Relaxed structures from a DFT study of MoBr4 adsorbed on Si-terminated Mo3Si(110) precovered with 17.7 Si per nm²

They can include metastable forms and reference structures, such as a clean host or a free molecule. Learned potentials proposed many of the starting structures, and made any amorphous part.

A slab (Br4Mo49Si48), relaxed in rev-vdW-DF2 with the first 32 atoms held:
101
Lattice="11.9807 0 0 -3.9936 11.2955 0 0 0 25" pbc="T T F"
Si 5.99 0 6
Si 9.984 1.412 6
Si 1.997 2.824 6
Si 5.99 4.236 6
Si -1.997 5.648 6
Si 1.997 7.06 6
Si 5.99 8.472 6
Si -1.997 9.884 6
Mo 0.499 0.706 6.865
Mo 3.494 0.706 6.865
Mo -0.499 3.53 6.865
Mo 8.486 3.53 6.865
Mo 4.493 6.354 6.865
Mo 7.488 6.354 6.865
Mo 0.499 9.178 6.865
Mo 3.494 9.178 6.865
Mo 7.987 0.706 7.729
Mo 5.99 2.118 7.729
Mo 3.994 3.53 7.729
Mo 1.997 4.942 7.729
Mo 0 6.354 7.729
Mo -1.997 7.766 7.729
Mo 7.987 9.178 7.729
Mo 5.99 10.589 7.729
Mo 1.498 2.118 8.594
Mo 10.483 2.118 8.594
Mo 6.489 4.942 8.594
Mo 9.485 4.942 8.594
Mo 2.496 7.766 8.594
Mo 5.491 7.766 8.594
Mo -1.498 10.589 8.594
Mo 1.498 10.589 8.594
Si -0.014 8.475 9.423
Si 3.992 9.87 9.392
Si 0.003 0.005 9.475
Si 3.971 1.409 9.468
Si 7.997 2.855 9.477
Si -0.013 4.219 9.456
Si 4.018 5.655 9.46
Si 7.968 7.038 9.483
Mo 9.466 0.672 10.296
Mo 6.503 0.775 10.271
Mo 5.462 3.48 10.304
Mo 2.544 3.569 10.305
Mo 1.448 6.275 10.261
Mo -1.467 6.41 10.318
Mo -2.561 9.13 10.309
Mo 6.506 9.218 10.325
Mo 1.989 9.172 11.048
Mo 3.99 7.742 11.133
Mo -0.001 10.595 11.132
Mo 1.978 0.689 11.219
Mo 0.01 2.139 11.185
Mo 10.001 3.575 11.193
Mo 8.009 4.974 11.262
Mo 6.007 6.376 11.256
Mo 4.306 10.42 11.979
Mo -0.357 7.906 12.106
Mo 7.572 2.147 12.163
Mo 0.499 4.875 12.187
Mo 3.561 5.04 12.174
Mo 8.454 7.734 12.216
Mo 4.45 2.003 12.259
Mo 7.478 10.682 12.278
Si 1.974 7.056 12.554
Si 6.02 0.032 12.654
Si 9.868 1.23 12.723
Si 2.054 2.941 12.746
Si 5.922 4.089 12.741
Si -1.996 9.768 12.662
Si -1.83 5.86 12.767
Si 6.052 8.583 12.774
Si -0.915 3.139 13.535
Si 0.62 1.146 13.608
Si 7.24 5.885 13.624
Si 0.726 9.632 13.622
Si 3.163 0.463 13.674
Si 8.691 3.812 13.662
Si 4.78 6.631 13.685
Si 3.733 9.098 14.025
Si 8.041 0.414 14.178
Si 2.217 5.424 14.343
Si 6.084 2.041 14.386
Si 3.913 3.548 14.424
Si 6.555 10.472 14.62
Si -3.283 9.421 14.655
Si -0.466 7.913 14.776
Si 1.901 7.761 15.016
Si 0.245 4.405 15.089
Si -1.719 5.906 15.16
Si 1.834 2.438 15.314
Si 8.107 7.242 15.32
Si 6.068 4.309 15.354
Si 5.773 8.155 15.356
Si -1.069 10.212 15.57
Si 2.076 11.214 15.721
Mo 4.592 10.259 16.186
Br 10.533 0.865 16.426
Br 2.888 8.269 17.148
Br 7.196 0.617 17.819
Br 5.975 9.281 18.184

A slab (Br4Mo49Si48), relaxed in rev-vdW-DF2 with the first 32 atoms held:
101
Lattice="11.9807 0 0 -3.9936 11.2955 0 0 0 25" pbc="T T F"
Si 5.99 0 6
Si 9.984 1.412 6
Si 1.997 2.824 6
Si 5.99 4.236 6
Si -1.997 5.648 6
Si 1.997 7.06 6
Si 5.99 8.472 6
Si -1.997 9.884 6
Mo 0.499 0.706 6.865
Mo 3.494 0.706 6.865
Mo -0.499 3.53 6.865
Mo 8.486 3.53 6.865
Mo 4.493 6.354 6.865
Mo 7.488 6.354 6.865
Mo 0.499 9.178 6.865
Mo 3.494 9.178 6.865
Mo 7.987 0.706 7.729
Mo 5.99 2.118 7.729
Mo 3.994 3.53 7.729
Mo 1.997 4.942 7.729
Mo 0 6.354 7.729
Mo -1.997 7.766 7.729
Mo 7.987 9.178 7.729
Mo 5.99 10.589 7.729
Mo 1.498 2.118 8.594
Mo 10.483 2.118 8.594
Mo 6.489 4.942 8.594
Mo 9.485 4.942 8.594
Mo 2.496 7.766 8.594
Mo 5.491 7.766 8.594
Mo -1.498 10.589 8.594
Mo 1.498 10.589 8.594
Si 0.001 4.233 9.444
Si 0.001 8.469 9.439
Si 0.001 0.012 9.456
Si 3.977 1.398 9.461
Si 7.987 2.847 9.468
Si 4.006 5.644 9.47
Si 7.973 7.037 9.462
Si 3.977 9.859 9.459
Mo 9.416 0.684 10.29
Mo 6.522 0.783 10.304
Mo 5.468 3.457 10.298
Mo 2.546 3.56 10.324
Mo 1.489 6.294 10.299
Mo -1.468 6.407 10.3
Mo -2.555 9.133 10.284
Mo 6.516 9.226 10.296
Mo -0.01 2.127 11.139
Mo 9.991 3.536 11.135
Mo 1.969 9.136 11.144
Mo -0.033 10.561 11.129
Mo 1.967 0.694 11.198
Mo 8.001 4.936 11.209
Mo 5.998 6.343 11.179
Mo 3.984 7.717 11.217
Mo 0.466 4.843 12.13
Mo 4.413 10.478 12.103
Mo 4.398 1.993 12.239
Mo 8.413 7.747 12.173
Mo -0.456 7.822 12.157
Mo 7.518 10.722 12.197
Mo 3.581 4.984 12.291
Mo 7.54 2.172 12.414
Si 6.056 0.037 12.637
Si 9.923 1.318 12.697
Si 2.019 2.899 12.726
Si 5.892 4.119 12.656
Si -1.953 5.772 12.683
Si 1.852 6.956 12.717
Si 6.067 8.585 12.715
Si -2.008 9.749 12.673
Si 0.846 9.512 13.487
Si 3.331 0.281 13.585
Si -0.67 3.152 13.589
Si 7.177 6.034 13.568
Si 4.815 6.705 13.629
Si 3.335 8.837 13.593
Si 0.65 1.095 13.653
Si 9.039 3.736 13.678
Si 8.054 0.497 14.348
Si 8.334 9.585 14.402
Si 5.978 10.467 14.35
Si 5.617 1.796 14.465
Si 3.762 3.414 14.469
Si 2.621 5.734 14.66
Si 6.977 3.922 14.792
Si 0.49 4.776 14.895
Si -1.311 6.388 14.857
Si 8.253 7.369 15.173
Si -0.327 8.465 15.186
Si 5.77 8.194 15.338
Si 1.575 2.566 15.398
Si -1.649 10.508 15.478
Si 2.113 8.675 15.695
Si 2.216 11.133 15.676
Mo 5.425 3.28 16.549
Br 4.075 5.499 16.806
Br 6.849 1.178 17.595
Br 3.512 1.981 17.612
Br 7.156 4.649 17.802

A slab (Br4Mo49Si48), relaxed in rev-vdW-DF2 with the first 32 atoms held:
101
Lattice="11.9807 0 0 -3.9936 11.2955 0 0 0 25" pbc="T T F"
Si 5.99 0 6
Si 9.984 1.412 6
Si 1.997 2.824 6
Si 5.99 4.236 6
Si -1.997 5.648 6
Si 1.997 7.06 6
Si 5.99 8.472 6
Si -1.997 9.884 6
Mo 0.499 0.706 6.865
Mo 3.494 0.706 6.865
Mo -0.499 3.53 6.865
Mo 8.486 3.53 6.865
Mo 4.493 6.354 6.865
Mo 7.488 6.354 6.865
Mo 0.499 9.178 6.865
Mo 3.494 9.178 6.865
Mo 7.987 0.706 7.729
Mo 5.99 2.118 7.729
Mo 3.994 3.53 7.729
Mo 1.997 4.942 7.729
Mo 0 6.354 7.729
Mo -1.997 7.766 7.729
Mo 7.987 9.178 7.729
Mo 5.99 10.589 7.729
Mo 1.498 2.118 8.594
Mo 10.483 2.118 8.594
Mo 6.489 4.942 8.594
Mo 9.485 4.942 8.594
Mo 2.496 7.766 8.594
Mo 5.491 7.766 8.594
Mo -1.498 10.589 8.594
Mo 1.498 10.589 8.594
Si 11.974 -0.001 9.447
Si 3.97 1.382 9.446
Si 7.99 2.825 9.449
Si 0.003 4.235 9.443
Si 7.982 7.052 9.443
Si 4.007 5.669 9.457
Si -0.003 8.483 9.455
Si 3.987 9.869 9.46
Mo 9.436 0.68 10.311
Mo 6.52 0.751 10.314
Mo 5.467 3.469 10.27
Mo 2.543 3.599 10.297
Mo 1.464 6.273 10.322
Mo -1.448 6.394 10.305
Mo -2.542 9.142 10.309
Mo 6.505 9.217 10.319
Mo -0.023 2.137 11.099
Mo 9.994 3.548 11.144
Mo 8.005 4.939 11.14
Mo 1.963 9.14 11.143
Mo 1.939 0.691 11.204
Mo 5.989 6.374 11.175
Mo 3.98 7.74 11.208
Mo -0.046 10.579 11.202
Mo 4.417 2.036 12.116
Mo 8.392 7.67 12.117
Mo 4.415 10.476 12.144
Mo 7.476 10.764 12.133
Mo 3.607 4.997 12.189
Mo -0.472 7.806 12.19
Mo 7.636 2.193 12.295
Mo 0.526 4.791 12.314
Si 2.034 2.819 12.618
Si 5.998 4.177 12.611
Si 6.078 0.098 12.707
Si -1.892 5.681 12.685
Si 1.888 6.993 12.694
Si 9.986 1.367 12.751
Si 6.104 8.573 12.804
Si -2.147 9.695 12.798
Si 0.73 9.578 13.447
Si 3.283 0.388 13.586
Si 7.565 5.856 13.633
Si 3.188 8.934 13.579
Si -1.008 3.307 13.685
Si 4.658 6.827 13.72
Si 0.782 0.841 13.797
Si 8.662 3.77 13.949
Si 5.954 2.173 14.147
Si 3.78 3.337 14.335
Si 6.106 10.568 14.35
Si 8.064 0.497 14.385
Si 2.25 5.321 14.388
Si -1.765 6.868 14.73
Si 8.236 8.189 14.651
Si 5.644 4.997 14.889
Si 1.473 2.823 15.096
Si 0.24 8.007 15.131
Si 0.072 4.822 15.202
Si -2.471 10.291 15.152
Si 5.946 8.368 15.412
Si 2.636 7.499 15.458
Si -0.064 10.397 15.63
Si 5.971 0.427 15.837
Mo 5.368 2.98 16.314
Br 8.011 3.388 16.452
Br 2.85 2.139 17.099
Br 5.035 4.862 18.038
Br 6.129 1.007 18.148

A slab (Br4Mo49Si48), relaxed in rev-vdW-DF2 with the first 32 atoms held:
101
Lattice="11.9807 0 0 -3.9936 11.2955 0 0 0 25" pbc="T T F"
Si 5.99 0 6
Si 9.984 1.412 6
Si 1.997 2.824 6
Si 5.99 4.236 6
Si -1.997 5.648 6
Si 1.997 7.06 6
Si 5.99 8.472 6
Si -1.997 9.884 6
Mo 0.499 0.706 6.865
Mo 3.494 0.706 6.865
Mo -0.499 3.53 6.865
Mo 8.486 3.53 6.865
Mo 4.493 6.354 6.865
Mo 7.488 6.354 6.865
Mo 0.499 9.178 6.865
Mo 3.494 9.178 6.865
Mo 7.987 0.706 7.729
Mo 5.99 2.118 7.729
Mo 3.994 3.53 7.729
Mo 1.997 4.942 7.729
Mo 0 6.354 7.729
Mo -1.997 7.766 7.729
Mo 7.987 9.178 7.729
Mo 5.99 10.589 7.729
Mo 1.498 2.118 8.594
Mo 10.483 2.118 8.594
Mo 6.489 4.942 8.594
Mo 9.485 4.942 8.594
Mo 2.496 7.766 8.594
Mo 5.491 7.766 8.594
Mo -1.498 10.589 8.594
Mo 1.498 10.589 8.594
Si 3.974 1.389 9.44
Si 7.985 7.051 9.438
Si 7.995 2.823 9.458
Si 0 4.231 9.457
Si 4.005 5.667 9.461
Si -0.004 8.481 9.454
Si 3.983 9.863 9.457
Si 7.98 11.289 9.456
Mo 6.522 0.745 10.311
Mo 9.439 0.662 10.299
Mo 5.466 3.464 10.269
Mo 2.545 3.61 10.296
Mo 1.465 6.289 10.325
Mo -1.446 6.399 10.303
Mo -2.535 9.136 10.31
Mo 6.509 9.213 10.321
Mo -0.004 2.115 11.127
Mo 8.003 4.931 11.136
Mo 1.958 9.135 11.148
Mo 1.964 0.689 11.173
Mo 10.006 3.539 11.175
Mo 5.983 6.372 11.162
Mo 3.977 7.74 11.202
Mo -0.031 10.578 11.181
Mo 4.406 2.026 12.127
Mo 8.377 7.628 12.085
Mo 4.406 10.457 12.132
Mo 3.618 5.019 12.223
Mo -0.502 7.851 12.207
Mo 7.507 10.72 12.172
Mo 7.625 2.183 12.292
Mo 0.514 4.84 12.287
Si 2.055 2.881 12.61
Si 5.995 4.162 12.606
Si 6.058 0.086 12.698
Si 9.95 1.305 12.721
Si -1.887 5.7 12.686
Si 1.843 7.034 12.72
Si 6.106 8.54 12.798
Si -2.155 9.724 12.778
Si 0.641 9.674 13.507
Si 3.138 0.446 13.621
Si 7.598 5.764 13.639
Si 3.126 8.962 13.588
Si 0.576 1.242 13.719
Si -0.947 3.264 13.68
Si 4.636 6.848 13.739
Si 8.71 3.689 13.967
Si 5.966 2.131 14.165
Si 3.834 3.321 14.339
Si 8.023 0.458 14.386
Si 2.241 5.343 14.386
Si 6.066 10.51 14.395
Si -1.768 6.896 14.727
Si 8.093 7.949 14.653
Si -3.373 10.412 14.794
Si 5.641 5.005 14.891
Si 0.048 4.865 15.148
Si 1.624 2.955 15.243
Si 0.115 8.159 15.185
Si 2.491 7.551 15.441
Si 5.819 8.284 15.422
Si -0.283 10.584 15.701
Si 5.918 0.341 15.818
Mo 5.419 3.005 16.33
Br 8.074 3.304 16.419
Br 2.89 2.403 17.282
Br 6.141 1.025 18.113
Br 5.275 4.912 18.059
